First-principles data

[PBEsol] Na3Ir4Ge4 (I-43m), (110)-oriented surface: electron work function = 3.42 eV
[r²SCAN] Sc3ReO (Pm-3m), (110)-oriented surface: electron work function = 3.19 eV
[r²SCAN] Gd2Pt2Cd (P4/mbm), (100)-oriented surface: electron work function = 3.68 eV
[r²SCAN] Ni5(PO4)4 (P-1), (100)-oriented surface: electron work function = 8.64 eV
[r²SCAN] CeAg2Si2 (I4/mmm), (103)-oriented surface: electron work function = 3.86 eV
[r²SCAN] OsGe2 (C2/m), (10-1)-oriented surface: electron work function = 4.68 eV
[r²SCAN] TlY3N2 (P63/mmc), (10-10)-oriented surface: electron work function = 2.89 eV
[r²SCAN] La3Mg4Rh4 (Immm), (121)-oriented surface: electron work function = 3.11 eV